DFT results

When a short-circuited metal-insulator-metal stack (metal: V(001), insulator: wurtzite Al$_{0.67}$Sc$_{0.33}$N(0001)) (8 cation planes thick, ordered alloy with zigzag chains of the rarer cation, bcc V strained to fit the film, single domain) is calculated with r2SCAN+rVV10 (remark: not checked against measurements; the electrode is strained by up to 5.4%; an interface reacted; a band edge is near the Fermi level in r2SCAN+rVV10, so carriers may spill into the film), the polarization along the film normal for the mid-film geometry at zero electric field, with respect to the layered hexagonal structure is 101.6 μC cm⁻² and the electric flux density at the center of the film is 99.2 μC cm⁻².

We ran optB88-vdW//rev-vdW-DF2 on a Cp overlayer on the (111) face of platinum (simulation cell of 1.69 nm² in the surface plane) (remark: not checked against measurements; lies above a mixture of thinner and denser layers in rev-vdW-DF2) and found that its average formation energy per adsorbed species at 3.5 per square nanometre, relative to CH$_4$ and H$_2$ in the gas phase is 5.02 eV.

We ran HSE06-D3//r2SCAN+rVV10 on Zr(NMe2)4 adsorbed on α-cristobalite SiO2(101) with 4.9 Si-CH3 per nm² (molecular adsorption, coverage 0.61 nm⁻²) (remark: not checked against measurements) and found that its adsorbate binding energy E$_b$ (more negative = stronger binding) is -0.67 eV.

When [TiCl(OH)$_3$(H$_2$O)$_2$] = [TiCl(OH)$_4$]⁻ + H$_2$O + H⁺ in water is calculated with r2SCAN-D4/SMD//B3LYP-D4 with no outer waters and a literature proton hydration energy (remark: the same calculation in ωB97M-V/SMD missed its lab check; the method's mean absolute error on like measurements is 4.0 log units), the pKa (25 °C) is 3.7.

We ran PBEsol (partly with r2SCAN force constants) + T-matrix and Boltzmann transport on P on Ga's site in wurtzite GaN in P63mc (charge +2, no free-carrier scattering, 1e20 defects/cm³, 300 K, relaxation-time approximation) (remark: the same calculation in r2SCAN missed its lab check on dopants that give free carriers; the defect's scattering is probably a little low) and found that its phonon frequency at 50% cumulative lattice thermal conductivity is 2.1 THz and its phonon mean free path at 50% cumulative thermal conductivity is 840 nm.

When the reaction MoH2Cp2* → MoHCp2* + H* on Mo(321) is calculated with rev-vdW-DF2 (remark: this method puts whole depositions too far uphill), the reaction energy E$_{rxn}$, non-interacting separate adsorbates is -1.11 eV.

When a single Ge-for-Si substitution 2.8 Å deep in the Si/Ti-terminated C54-TiSi$_2$(131) slab (shortest axis a, longest axis c) is calculated with r2SCAN+rVV10 on rescaled rev-vdW-DF2 geometries (remark: the same calculation in rev-vdW-DF2 missed its lab check on pure metals), the substitution energy of Ge for Si relative to bulk Ge and bulk Si is 0.33 eV and the energy change on moving the impurity to this site from an equivalent site 4.6 Å below the surface is 0.07 eV.

We ran ωB97X-D3(BJ) on the transition state of the gas-phase ligand exchange MoH2Cp2 + AlCl3 → MoH2CpCl + AlCpCl2 (singlet path, step 1 of 2) and found that its Mo–C separation for the bond that undergoes scission in the reaction is 2.23 Å, its bond order (Mayer) of the Mo–C bond broken on going from reactants to products is 2.48, its Al–Cl separation for the bond that undergoes scission in the reaction is 2.17 Å, its bond order (Mayer) of the Al–Cl bond broken on going from reactants to products is 0.86, its r_Mo–Cl (bond formed during the reaction) is 2.98 Å and its Mayer bond order for the molybdenum–chlorine bond established in the course of the reaction is 0.31.

When SiGe (F-43m) with Sn on 1.56% of the Si sites (3.7×10²⁰ cm⁻³) (ordered alloy, periodic array of neutral dopants, at the undoped r2SCAN lattice, no spin-orbit coupling) is calculated with LAK on r2SCAN geometries (remark: the same calculation in HSE06 missed its lab check), the calculated doped-minus-undoped band gap difference using the host-like band edges is -0.022 eV.

We ran ωB97M-V//ωB97X-D3(BJ) on the reaction InH$_3$(AsH$_3$)(g) → InH$_3$(g) + AsH$_3$(g) (remark: not checked against measurements) and found that its bond dissociation energy at 0 K is 0.28 eV.

When the Mg$_{\mathrm{Hf}}$-H$_{\mathrm{i}}$ associate in monoclinic HfO$_2$ (q = -1) is calculated with r2SCAN, the O Bader charge (one atom, 1.4 Å from the defect center) is -1.38 e, the O Bader charge (one atom, 1.6 Å from the defect center) is -1.34 e, the O Bader charge (one atom, 2.2 Å from the defect center) is -1.31 e, the O Bader charge (one atom, 2.5 Å from the defect center) is -1.37 e, the O Bader charge (one atom, 2.6 Å from the defect center) is -1.35 e and the O Bader charge (one atom, 2.9 Å from the defect center) is -1.39 e.

When MoO$_2$Cl$_2$* → MoO$_2$Cl* + Cl* on the Si-terminated tetragonal MoSi$_2$(112) surface is calculated with optB88-vdW//rev-vdW-DF2 (remark: the same calculation in rev-vdW-DF2 missed its lab check), the forward activation barrier from the adsorbed reactant is 0.22 eV and the transition-state energy relative to the gas-phase reactant is -2.80 eV.

We ran HISS on an N vacancy with added O near the interface of SiO2 on the polar faces of GaN (1.3 Å into the GaN from interface 1, the Ga face, (0001), of GaN against SiO2) (remark: one site in one model; shallow levels aren't counted; a charge that is stable in HSE06 wasn't tried in r2SCAN) and found that its most stable defect charge state with the Fermi energy at the valence-band maximum of GaN is 1 e and its most stable defect charge when the Fermi energy is at the bottom of the GaN conduction band is -1 e.

When the gas-phase reaction Sn(iPr)(NMe2)3 + HF → SnF(NMe2)3 + C3H8 is calculated with ωB97M(2)//PBE0-D3(BJ) (remark: not checked against measurements; the barrier from the reactants' complex may be much higher), the ΔH^‡ at 298 K for one step, referenced to isolated reactants is 92.5 kJ/mol.

When a Ga atom (neighbours O at 1.84, 1.87 and 1.91 Å; H at 1.57 Å; nearest metal Ga at 2.98 Å; 1.57 Å from the defect) at interstitial H (charge -1; as H on metal; nearest metals Ga at 1.6 Å, In at 2.4 Å, Zn at 2.9 Å, Ga at 2.9 Å and Ga at 3.0 Å) in non-crystalline In–Ga–Zn oxide with [In]:[Ga]:[Zn] = 1:3:6 is calculated with LAK on r2SCAN geometries (remark: such values missed their lab check; a learned potential made the glass; usually not the lowest form at this charge), the NQCC C_Q for Ga-71 is 19.1 MHz and the asymmetry parameter η of the electric field gradient tensor is 0.73.

When interstitial Pt in beta-Ga2O3 in C2/m (in the lowest form on its migration path) is calculated with PBEsol (remark: not checked against measurements), the Ω$_{rel}$ at q = 0 is 18.9 Å^3.

We ran RPBE + harmonic transition-state theory on rescaled rev-vdW-DF2 geometries and vibrations on outward diffusion of O at the Cu(100) surface (1.7 O atoms/nm², from its most stable site up to 2.15 Å deep to that on the surface) and found that its lg(k/s⁻¹) at 200 °C is 12.6, its lg(k/s⁻¹) at 300 °C is 12.7 and its lg(k/s⁻¹) at 400 °C is 12.7.

We ran ωB97X-D3(BJ) on the product complex of the gas-phase reaction WF6 + Si(OH)(NH2)3 → W(OSi(NH2)3)F5 + HF (singlet; second reactant: a molecular model of a silanol on nitride; surface modeled: silicon nitride) and found that its ΔS(298 K, 1 bar) relative to separated reactants is -152.1 J/(mol K) and its total Hirshfeld charge of the reactant 1 fragment is -0.23 e.

When the band of the symmetric Si-H stretch of SiH3 bonded to Ge (one mode per cell) at the reacting site before the step SiH3* → SiH* + H2(g) (at two bonded surface atoms (Ge-SiH3 and Ge-H)) on H/Si(110) (H-capped everywhere but the reacting site) (lateral cell size 1.3 nm²) is calculated with PBEsol, the mean bond distance of the stretching bonds is 1.501 Å.

When an In atom (bonded to 6 O; 3.64 Å from the defect) at an O vacancy holding one H (charge +1; as H on metal; the missing O was bonded to 3 In and 1 Zn; nearest metals Zn at 1.6 Å, In at 2.1 Å, In at 2.6 Å, Zn at 3.0 Å and In at 3.0 Å) in non-crystalline In–Ga–Zn oxide with [In]:[Ga]:[Zn] = 5:1:3 is calculated with LAK on r2SCAN geometries (remark: such values missed their lab check, which had only other elements; a learned potential made the glass), the ¹¹⁵In quadrupolar coupling constant C_Q is 202 MHz.

When Zr on Ge's site in Ge4Se3S in P-1 (an ordered alloy, on the 2i site with 1 S + 2 Se neighbours at a mean 2.53 Å) is calculated with r2SCAN+rVV10 (remark: a lower state may be missing; the spin is unsure), the no. of unpaired e⁻ (charge +2) is 0.0, the no. of unpaired e⁻ (charge +1) is 1, the no. of unpaired e⁻ (charge 0) is 2, the Zr local moment for q = +1 (PAW sphere) is 0.54 μB and the Zr local moment for q = 0 (PAW sphere) is 0.82 μB.

We ran detailed balance with unit sticking on r2SCAN+rVV10//rev-vdW-DF2 on SiBr$_2$ on Si-terminated Mo$_5$Si$_3$(110) (remark: the same calculation in rev-vdW-DF2 missed its lab check on binding energies) and found that its log10 of the desorption rate constant in s⁻¹ at 200 °C is -13.4, its log10 of the desorption rate constant in s⁻¹ at 300 °C is -8.2 and its log10 of the desorption rate constant in s⁻¹ at 400 °C is -4.5.

We ran CCSD(T)//ωB97X-D3(BJ) on gas-phase negative ion formation via e⁻ + RhHF$_2$ → RhF$_2$ + H⁻ (remark: not checked against measurements) and found that its minimum energy thermochemically required for the reaction at 0 K is 1.39 eV.

We ran rev-vdW-DF2 on Ru(CO)$_5$ on Al-terminated RuAl(100) and found that its ΔE$_{ZPE}$,ads is -0.03 eV, its net atoms-in-molecules (AIM) charge of the adsorbate is -4.09 e, its ΔΦ (after minus before adsorption) at one adsorbate per 1.61 nm² is 0.70 eV and its highest adsorbate normal-mode frequency (harmonic approximation) is 2024 1/cm.